First-principles data

formula  symmetry  case  functional  theoretical maximum gap around the Fermi energy [eV]  theoretical energy gap between occupied and unoccupied states [eV]
wurtsalt ZrZnN₂  -  phosphorus replacing nitrogen (6-fold site), sublattice concentration 1/18  HSE  2.769  2.769
ZrHfSSe₃  P2/m  -  HSE06+D3(BJ)  0.932  0.932